Simulation summary

AgGaSSe (R3m) | r²SCAN+D3(BJ) | volume 24 Å³/atom